* Na4MgMn3F12 (Cmmm): PBE+U magnetization M 0.25 Bohr magnetons per atom
* GeSi3O8 (C2/m), at a pressure of 2 GPa: PBEsol unit cell dimension a 8.462 Å, cell parameter along the b axis 5.466 Å, lattice parameter c 4.243 Å, crystal density 4.820 g/cc, average nearest-neighbor distance 1.777 Å, minimum first-shell distance around O 1.761 Å
* Ru3Ni3P4 (Pmm2), [001] axis strained uniaxially by +1.6%: MACE-MPA-0 (machine-learned potential) volume per atom 12.8 Å³/atom
* LuScB2S6 (R-3): revTPSS (remark: doubtful: the result may have an error that comes from the set-up or the analysis) me* 0.87 m0